## hexagonal close-packed Zn
r²SCAN0 results
remark: the same as without the splitting, since it has no polar mode
highest Γ phonon frequency (with NAC): 131 1/cm